* amorphous-phase InGaZnO4, In atom (neighbours O at 2.05, 2.07, 2.10, 2.28 and 2.48 Å; nearest metal Zn at 3.26 Å; 3.89 Å from the defect) at an O vacancy (charge +1; the missing O was bonded to 1 Ga and 3 Zn; nearest metals Zn at 1.8 Å, Zn at 1.9 Å, Zn at 2.6 Å, Ga at 3.0 Å and In at 3.4 Å): HSE06 on r²SCAN geometries (remark: not checked against measurements; a learned potential made the glass; this method's Ga and In couplings were 30 to 70% too small in two measured radicals; the isotropic part lacks core polarization; this form is never the stable one in HSE06) ¹¹⁵In Fermi contact hyperfine coupling 46.5 MHz, A_min(¹¹⁵In) (hyperfine principal value of smallest magnitude) 45.1 MHz, intermediate-magnitude principal value of the ¹¹⁵In hyperfine tensor 46.1 MHz, largest-magnitude eigenvalue of the In-115 hyperfine matrix 48.2 MHz